TASK on r2SCAN geometries gives cubic In$_{2}$O$_{3}$ (space group Ia-3) in which Ta replaces 3.12% of the In atoms (9.5×10²⁰ cm⁻³) (periodic supercell, dopant charge state q = 0, site next to 6 O, undoped r2SCAN cell parameters, site point group 2, SOC not included) (remark: not checked against measurements; another form is close in energy, and other methods may prefer it) a shift of the valence band edge on doping (aligned at the host's cores) of -0.082 eV, a spectral weight kept by the valence band edge of 89 %, a share of the valence band edge on Ta of 0.0 %, a shift of the conduction band edge on doping (aligned at the host's cores) of -0.086 eV, a spectral weight kept by the conduction band edge of 99 % and a share of the conduction band edge on Ta of 0.8 %.
r²SCAN predicts that β-Ga2O3 (C2/m) with Zr on 2.5% of the Ga sites (9.5×10²⁰ cm⁻³) (periodic array of neutral dopants, site beside 6 O, at the undoped r2SCAN lattice, no spin-orbit coupling) (remark: not checked against measurements) has a shift of the valence band edge on doping (aligned at the host's cores) of -0.040 eV, a spectral weight kept by the valence band edge of 96 %, a share of the valence band edge on Zr of 0.0 %, a shift of the conduction band edge on doping (aligned at the host's cores) of 0.040 eV, a spectral weight kept by the conduction band edge of 97 % and a share of the conduction band edge on Zr of 0.5 %.
TASK on r2SCAN geometries predicts that cubic In$_{2}$O$_{3}$ (space group Ia-3) in which Cl replaces 2.08% of the O atoms (9.5×10²⁰ cm⁻³) (periodic charge-neutral doping, pristine r2SCAN lattice constants, SOC not included) (remark: not checked against measurements) has a shift of the valence band edge on doping (aligned at the host's cores) of -0.034 eV, a spectral weight kept by the valence band edge of 97 %, a share of the valence band edge on Cl of 0.5 %, a shift of the conduction band edge on doping (aligned at the host's cores) of -0.058 eV, a spectral weight kept by the conduction band edge of 98 % and a share of the conduction band edge on Cl of 0.9 %.
r²SCAN gives SnO2 (P42/mnm) with Ta on 4.17% of the Sn sites (1.1×10²¹ cm⁻³) (periodic array of neutral dopants, at the undoped r2SCAN lattice, no spin-orbit coupling) (remark: not checked against measurements) a shift of the valence band edge on doping (aligned at the host's cores) of -0.045 eV, a spectral weight kept by the valence band edge of 99 %, a share of the valence band edge on Ta of 0.0 %, a shift of the conduction band edge on doping (aligned at the host's cores) of 0.074 eV, a spectral weight kept by the conduction band edge of 97 % and a share of the conduction band edge on Ta of 1.1 %.
TASK on r2SCAN geometries gives 4H-SiC (P63mc) with Sn on 6.25% of the C sites (3.0×10²¹ cm⁻³) (periodic array of neutral dopants, site beside 4 Si (hexagonal), at the undoped r2SCAN lattice, site symmetry 3m, no spin-orbit coupling) (remark: not checked against measurements; another form is close in energy, and other methods may prefer it; the doped cell is a semimetal) a shift of the valence band edge on doping (aligned at the host's cores) of -0.343 eV, a spectral weight kept by the valence band edge of 69 % and a share of the valence band edge on Sn of 0.5 %.
r²SCAN predicts that C-doped InAs (F-43m, 6.25% of In sites substituted, 1.1×10²¹ cm⁻³) (without spin-orbit coupling, r2SCAN+rVV10 cell size and shape kept as before doping, periodically spaced neutral dopants) (remark: not checked against measurements; its carriers are neither clearly free nor bound) has a shift of the valence band edge on doping (aligned at the host's cores) of -0.058 eV, a spectral weight kept by the valence band edge of 88 % and a share of the valence band edge on C of 0.8 %.
TASK on r2SCAN geometries predicts that InAs (F-43m) with Be on 6.25% of the In sites (1.1×10²¹ cm⁻³) (periodic array of neutral dopants, at the undoped r2SCAN+rVV10 lattice, no spin-orbit coupling) (remark: not checked against measurements) has a shift of the valence band edge on doping (aligned at the host's cores) of 0.062 eV, a spectral weight kept by the valence band edge of 96 %, a share of the valence band edge on Be of 0.6 %, a shift of the conduction band edge on doping (aligned at the host's cores) of 0.127 eV, a spectral weight kept by the conduction band edge of 99 % and a share of the conduction band edge on Be of 2.2 %.
r²SCAN gives O-doped InP (F-43m, 3.1×10²⁰ cm⁻³, 1.56% of P sites substituted) (without spin-orbit coupling, r2SCAN+rVV10 cell size and shape kept as before doping, periodically spaced neutral dopants) (remark: not checked against measurements; its carriers are neither clearly free nor bound) a shift of the valence band edge on doping (aligned at the host's cores) of -0.026 eV, a spectral weight kept by the valence band edge of 96 % and a share of the valence band edge on O of 0.4 %.
r²SCAN predicts that In-doped Si$_{3}$Ge (P-4m2, 0.694% of Si sites substituted, 2.5×10²⁰ cm⁻³) (ordered alloy, periodic array of neutral dopants, site beside 2 Si and 2 Ge, at the undoped r2SCAN lattice, site symmetry mm2, no spin-orbit coupling) (remark: not checked against measurements; another form is close in energy, and other methods may prefer it) has a shift of the valence band edge on doping (aligned at the host's cores) of 0.096 eV, a spectral weight kept by the valence band edge of 80 %, a share of the valence band edge on In of 4.7 %, a shift of the conduction band edge on doping (aligned at the host's cores) of 0.016 eV, a spectral weight kept by the conduction band edge of 99 % and a share of the conduction band edge on In of 0.4 %.
TASK on r2SCAN+rVV10 geometries gives tantalum-doped 2H-WS$_{2}$ (P63/mmc) at a doping level of 5.7×10²⁰ atoms/cm³ (3.12% W-site substitution) (bulk layered structure, periodically repeated neutral impurities, r2SCAN+rVV10 lattice of the pure host, spin-orbit coupling not included) (remark: not checked against measurements) a shift of the valence band edge on doping (aligned at the host's cores) of 0.074 eV, a spectral weight kept by the valence band edge of 97 %, a share of the valence band edge on Ta of 2.8 %, a shift of the conduction band edge on doping (aligned at the host's cores) of 0.027 eV, a spectral weight kept by the conduction band edge of 97 % and a share of the conduction band edge on Ta of 0.4 %.
LAK on r2SCAN geometries predicts that Si$_{3}$Ge (space group P-4m2) with 12.5% of the Ge atoms replaced by Sn (1.5×10²¹ cm⁻³) (ordered alloy, neutral dopants in a periodic supercell, undoped r2SCAN lattice parameters, without SOC) (remark: not checked against measurements) has a shift of the valence band edge on doping (aligned at the host's cores) of 0.061 eV, a spectral weight kept by the valence band edge of 97 %, a share of the valence band edge on Sn of 7.5 %, a shift of the conduction band edge on doping (aligned at the host's cores) of -0.014 eV, a spectral weight kept by the conduction band edge of 98 % and a share of the conduction band edge on Sn of 6.0 %.
TASK on r2SCAN geometries gives beta-Ga$_{2}$O$_{3}$ (C2/m) containing 1.6×10²¹ tantalum atoms per cubic centimeter in place of 4.17% of its gallium atoms (r2SCAN cell dimensions of the dopant-free crystal, periodic neutral dopants on 6-coordinate sites with O ligands, spin-orbit effects excluded) (remark: not checked against measurements; dopant states pin the Fermi level, so the carrier count is an estimate) a shift of the valence band edge on doping (aligned at the host's cores) of -0.079 eV, a spectral weight kept by the valence band edge of 95 %, a share of the valence band edge on Ta of 0.0 %, a spin splitting of the valence band edge (minority minus majority) of -0.001 eV, a shift of the conduction band edge on doping (aligned at the host's cores) of 0.048 eV and a spectral weight kept by the conduction band edge of 73 %.
HSE06 on r2SCAN geometries gives In-doped SiGe (F-43m, 8.7×10²⁰ cm⁻³, 3.7% of Ge sites substituted) (ordered alloy, neutral dopants in a periodic supercell, undoped r2SCAN lattice parameters, without SOC) (remark: not checked against measurements) a shift of the valence band edge on doping (aligned at the host's cores) of 0.263 eV, a spectral weight kept by the valence band edge of 83 %, a share of the valence band edge on In of 8.6 %, a shift of the conduction band edge on doping (aligned at the host's cores) of 0.062 eV, a spectral weight kept by the conduction band edge of 97 % and a share of the conduction band edge on In of 1.6 %.
TASK on r2SCAN geometries predicts that Sn-doped Si$_{3}$Ge (P-4m2, 2.08% of Ge sites substituted, 2.5×10²⁰ cm⁻³) (ordered alloy, neutral dopants in a periodic supercell, undoped r2SCAN lattice parameters, without SOC) (remark: not checked against measurements) has a shift of the valence band edge on doping (aligned at the host's cores) of 0.011 eV, a spectral weight kept by the valence band edge of 99 %, a share of the valence band edge on Sn of 1.4 %, a shift of the conduction band edge on doping (aligned at the host's cores) of -0.003 eV, a spectral weight kept by the conduction band edge of 100 % and a share of the conduction band edge on Sn of 1.0 %.
r²SCAN predicts that arsenic-doped silicon (Fd-3m) with a substitutional dopant concentration of 7.7×10²⁰ cm⁻³ (1.56 at.%) (periodic charge-neutral doping, pristine r2SCAN lattice constants, SOC not included) (remark: not checked against measurements) has a shift of the valence band edge on doping (aligned at the host's cores) of -0.052 eV, a spectral weight kept by the valence band edge of 99 %, a share of the valence band edge on As of 1.6 %, a shift of the conduction band edge on doping (aligned at the host's cores) of -0.065 eV, a spectral weight kept by the conduction band edge of 94 % and a share of the conduction band edge on As of 4.2 %.